DFT results

With GFN1-xTB (tight binding), we obtain for Al5NP3As in Imm2 (remark: without LO-TO splitting) a highest phonon wavenumber at q = 0 (without LO–TO splitting) of 438 1/cm.

Calculations on Sr2HfS4 in Pbam (ε_[010] = -1%, uniaxial) with r2SCAN (remark: without LO-TO splitting) yield a highest phonon wavenumber at q = 0 (without LO–TO splitting) of 338 1/cm.

With PBEsol, we obtain for In6NP4As in P3m1 (P = 0.5 GPa) (remark: without LO-TO splitting) a highest phonon wavenumber at q = 0 (without LO–TO splitting) of 489 1/cm.

Calculations on LiNbO2 in P63/mmc with r²SCAN+D3(BJ)-ATM (remark: without LO-TO splitting) yield a highest phonon wavenumber at q = 0 (without LO–TO splitting) of 721 1/cm.

With PBEsol, we obtain for Zr3Au2Ga in P4/mmm (remark: without LO-TO splitting) a highest phonon wavenumber at q = 0 (without LO–TO splitting) of 219 1/cm.

Calculations on CdHgZn2S4 in R3m with SevenNet-0 (machine-learned potential) (remark: without LO-TO splitting) yield a highest phonon wavenumber at q = 0 (without LO–TO splitting) of 303 1/cm.

With PET-OMat-S (machine-learned potential), we obtain for ScRhPt2 in P4/mmm (+2% uniaxial strain along [100]) (remark: without LO-TO splitting) a highest phonon wavenumber at q = 0 (without LO–TO splitting) of 231 1/cm.

Calculations on NbMn4Al in F-43m with r2SCAN (remark: without LO-TO splitting) yield a highest phonon wavenumber at q = 0 (without LO–TO splitting) of 414 1/cm.

With HISS, we obtain for PbSi3CGe3 in Amm2 (remark: without LO-TO splitting) a highest phonon wavenumber at q = 0 (without LO–TO splitting) of 648 1/cm.

Calculations on SrNi2Si2 in I4/mmm (-3.6% (001) biaxial strain, out-of-plane dimension fixed) with HSE06 (remark: without LO-TO splitting) yield a highest phonon wavenumber at q = 0 (without LO–TO splitting) of 364 1/cm.

With HSEsol, we obtain for CaCu2SiS4 in I-42m (remark: without LO-TO splitting) a highest phonon wavenumber at q = 0 (without LO–TO splitting) of 536 1/cm.

Calculations on ZnBeSe2 in I-42d (+3% shear strain between [110] and [001]) with r2SCAN (remark: without LO-TO splitting) yield a highest phonon wavenumber at q = 0 (without LO–TO splitting) of 516 1/cm.

With r2SCAN, we obtain for MnPb2 in I4/mcm (+4.5% shear deformation between [110] and [001]) (remark: without LO-TO splitting) a highest phonon wavenumber at q = 0 (without LO–TO splitting) of 162 1/cm.

Calculations on AuCu5Sn2 in I4/mmm with PBEsol (remark: without LO-TO splitting) yield a highest phonon wavenumber at q = 0 (without LO–TO splitting) of 213 1/cm.

With r2SCAN, we obtain for Al2InGaNSb3 in Amm2 (remark: without LO-TO splitting) a highest phonon wavenumber at q = 0 (without LO–TO splitting) of 921 1/cm.

With HSE12, we obtain for VWRhNi in Pmmm (keeping the VWRhPt lattice) (remark: doubtful; without LO-TO splitting) a highest phonon wavenumber at q = 0 (without LO–TO splitting) of 262 1/cm.